Computed values

We ran HSE06 on K2NiF4-type SRO214 and found that its mean density of states in a window of roughly ±0.4 eV centred on EF is 0.384 states/eV per atom.
We ran r2SCAN-L on neutral Vac_V (site 1 of 5) in orthorhombic V11Mo [Immm, No. 71] (24-atom cell, Mo-rich growth conditions) (remark: doubtful: it includes the strain energy of another functional's geometry) and found that its formation enthalpy is 2.7 eV.
When monoclinic BaCaLaNbO6 [Cm, No. 8] is calculated with SevenNet-0+D3(BJ) (machine-learned potential), the volume per atom is 15 Å³/atom.
When tetragonal Sc3NiZn2(101) [P4/mmm, No. 123] (12.3 Å thick) is calculated with LDA, the mean density of states in a window of roughly ±0.2 eV centred on EF is 0.846 states/eV per atom.
When neutral H_i in tetragonal ScIrAu2 [P4/mmm, No. 123] (supercell of 32 atoms) is calculated with LDA, the mean density of states in a window of roughly ±0.4 eV centred on EF is 0.209 states/eV per atom.
When orthorhombic CuGa2AsSe2(100) [Cmc21, No. 36] (11.9 Å thick) is calculated with HSE06, the surface formation energy is 0.2 J m-2.
When orthorhombic TiWB2(110) [Amm2, No. 38] (4.4 Å thick) is calculated with WC, the workfunction is 4.4 eV.
When hexagonal PdAg(11-20) [P-6m2, No. 187] (4.2 Å thick) is calculated with BLYP, the workfunction is 4.3 eV.
When Sn_Ti in triclinic MnTiVSe4 [P1, No. 1] (substituted fraction x = 1/4) is calculated with HSE06, the substitutional energy is 3.0 eV.
We ran PET-OMat-S (machine-learned potential) on monoclinic Pd6AuSb2 [C2/m, No. 12] and found that its lowest ω_opt(Γ) (< 0 if imaginary) is 32.36 cm^-1.
When hexagonal BaCu2Al [P63/mmc, No. 194] is calculated with HSEsol, the mean density of states in a window of roughly ±0.2 eV centred on EF is 0.462 states/eV per atom.
We ran HSE06 on Cl_S in tetragonal MgAg2SnS4 [P-42m, No. 111] (substituted fraction x = 1/16) and found that its lattice parameter a is 5.715 Å, its unit cell dimension c is 5.993 Å, its mean distance between the dopant and its 4 nearest neighbours is 2.787 Å and its relative change in volume per atom is 1.622 %.